Computed values

Q: What does LAK on r²SCAN geometries give for a Ga atom (bonded to 4 O and 1 H; to 5 O without the defect; 1.94 Å from the defect) at an O vacancy holding one H (charge -1; as H on metal; the missing O was bonded to 3 Ga; nearest metals Ga at 1.9 Å, Ga at 1.9 Å, Ga at 2.3 Å, Zn at 3.2 Å and Ga at 3.3 Å) in amorphous Ga-Zn oxide (Ga:Zn = 2:1) (remark: such values missed their lab check; a learned potential made the glass; metals trap two of the electrons, and in HSE06 such forms are almost never as stable as charge +1)?
A: The nuclear quadrupole coupling constant C_Q of ⁷¹Ga is 27.1 MHz.

Task: estimate the HSE06 on r²SCAN geometries result for a Ga atom (bonded to 4 O; 3.98 Å from the defect) at interstitial H (charge -1; as H on metal; nearest metals Zn at 1.7 Å, Ga at 1.7 Å, Ga at 3.1 Å, In at 3.4 Å and In at 3.4 Å) in glassy InGaZnO4 (remark: such values missed their lab check; a learned potential made the glass; usually not the lowest form at this charge; includes a lasting rearrangement of the glass).
Answer: nuclear quadrupole coupling constant C_Q of ⁷¹Ga 11.8 MHz

Task: estimate the LAK on r²SCAN geometries result for a Ga atom (bonded to 5 O; to 4 O without the defect; 3.31 Å from the defect) at interstitial H (charge -1; as H on metal; nearest metals Ga at 1.6 Å, Ga at 2.2 Å, Ga at 2.5 Å, Ga at 2.6 Å and Ga at 3.2 Å) in amorphous Ga2O3 (remark: such values missed their lab check; a learned potential made the glass; usually not the lowest form at this charge; includes a lasting rearrangement of the glass).
Answer: nuclear quadrupole coupling constant C_Q of ⁷¹Ga -14.7 MHz

Task: estimate the r²SCAN result for a Ga atom (bonded to 5 O; 3.77 Å from the defect) at an O vacancy holding one H (charge +1; as H on metal; the missing O was bonded to 1 In, 1 Ga and 2 Zn; nearest metals Ga at 1.7 Å, Zn at 2.1 Å, Zn at 2.3 Å, In at 2.8 Å and Ga at 3.5 Å) in amorphous indium gallium zinc oxide with an atomic ratio of In:Ga:Zn = 1:3:2 (remark: such values missed their lab check; a learned potential made the glass).
Answer: nuclear quadrupole coupling constant C_Q of ⁷¹Ga -9.1 MHz and asymmetry parameter η of the electric field gradient tensor 0.79

Q: What does LAK on r²SCAN geometries give for a Ga atom (bonded to 4 O; 3.96 Å from the defect) at an O vacancy (charge +2; the missing O was bonded to 2 Ga and 2 Zn; nearest metals Ga at 1.8 Å, Ga at 2.4 Å, Zn at 2.5 Å, Zn at 2.8 Å and Zn at 2.8 Å) in amorphous gallium zinc oxide with an atomic Ga:Zn ratio of 1:1 (remark: such values missed their lab check; a learned potential made the glass; includes a lasting rearrangement of the glass)?
A: The nuclear quadrupole coupling constant C_Q of ⁷¹Ga is -14.8 MHz.

Task: estimate the LAK on r²SCAN geometries result for a Ga atom (bonded to 4 O; 3.61 Å from the defect) at an O vacancy holding one H (charge -1; as H on metal; the missing O was bonded to 2 Ga and 2 Zn; nearest metals Ga at 1.4 Å, Ga at 1.7 Å, Ga at 2.1 Å, Ga at 3.0 Å and Ga at 3.6 Å) in amorphous Ga-Zn oxide (Ga:Zn = 5:1) (remark: such values missed their lab check; a learned potential made the glass; metals trap two of the electrons, and in HSE06 such forms are almost never as stable as charge +1; the sign means little, as η is near 1).
Answer: nuclear quadrupole coupling constant C_Q of ⁷¹Ga 7.2 MHz

Task: estimate the LAK on r²SCAN geometries result for a Ga atom (bonded to 4 O; to 5 O without the defect; 3.23 Å from the defect) at interstitial H (charge +1; as a hydroxyl; nearest metals Zn at 2.4 Å, Zn at 2.5 Å, Zn at 2.6 Å, Zn at 2.8 Å and Zn at 2.9 Å) in amorphous indium gallium zinc oxide with an atomic ratio of In:Ga:Zn = 1:3:6 (remark: such values missed their lab check; a learned potential made the glass; includes a lasting rearrangement of the glass).
Answer: nuclear quadrupole coupling constant C_Q of ⁷¹Ga 23.5 MHz

Q: What does HSE06 on r²SCAN geometries give for a Ga atom (bonded to 4 O; 3.36 Å from the defect) at an O vacancy holding one H (charge +1; as H on metal; the missing O was bonded to 3 Ga; nearest metals Ga at 1.9 Å, Ga at 2.1 Å, Ga at 2.3 Å, In at 3.0 Å and Ga at 3.4 Å) in amorphous indium gallium oxide with an atomic In:Ga ratio of 1:5 (remark: such values missed their lab check; a learned potential made the glass)?
A: The nuclear quadrupole coupling constant C_Q of ⁷¹Ga is 20.7 MHz.

Q: What does r²SCAN give for a Ga atom (bonded to 4 O; 3.30 Å from the defect) at interstitial H (charge -1; as a hydroxyl; nearest metals In at 2.6 Å, In at 2.6 Å, In at 2.8 Å, Zn at 3.1 Å and In at 3.2 Å) in amorphous indium gallium zinc oxide with an atomic ratio of In:Ga:Zn = 2:2:1 (remark: such values missed their lab check; a learned potential made the glass; metals trap two of the electrons, and in HSE06 such forms are almost never as stable as charge +1; includes a lasting rearrangement of the glass)?
A: The nuclear quadrupole coupling constant C_Q of ⁷¹Ga is -18.4 MHz and the asymmetry parameter η of the electric field gradient tensor is 0.48.

Task: estimate the r²SCAN result for a Ga atom (bonded to 5 O; 3.92 Å from the defect) at an O vacancy (charge 0; the missing O was bonded to 2 In and 1 Zn; nearest metals In at 1.7 Å, Zn at 1.8 Å, In at 1.9 Å, In at 3.3 Å and Zn at 3.3 Å) in amorphous indium gallium zinc oxide with an atomic ratio of In:Ga:Zn = 3:1:1 (remark: such values missed their lab check; a learned potential made the glass; it may ionize in a larger cell; includes a lasting rearrangement of the glass).
Answer: nuclear quadrupole coupling constant C_Q of ⁷¹Ga 15.7 MHz and asymmetry parameter η of the electric field gradient tensor 0.69

Task: estimate the LAK on r²SCAN geometries result for a Ga atom (bonded to 5 O; 3.82 Å from the defect) at an O vacancy holding two H (charge 0; as two H on metals; the missing O was bonded to 1 In, 2 Ga and 1 Zn; nearest metals Ga at 1.8 Å, Ga at 2.1 Å, In at 2.1 Å, Zn at 2.6 Å and Zn at 3.6 Å) in amorphous indium gallium zinc oxide with an atomic ratio of In:Ga:Zn = 1:2:1 (remark: such values missed their lab check; a learned potential made the glass).
Answer: nuclear quadrupole coupling constant C_Q of ⁷¹Ga 26.5 MHz